A C atom (bonded to 3 H and Al; one of 2 alike) of intact adsorbed AlMe2(OiPr) on (101) face of alpha-cristobalite SiO$_{2}$ carrying 4.9 hydroxyls per square nanometre as single silanols (adsorbed at a surface density of 0.61 × 10¹⁴ per cm²) was studied in r2SCAN+rVV10, where its shortest bond length C-H equals 1.09 Å, its longest bond length C-H equals 1.10 Å, its bond length C-Al equals 1.95 Å and its height above the adsorbate-free surface's top heavy atom equals 1.2 Å.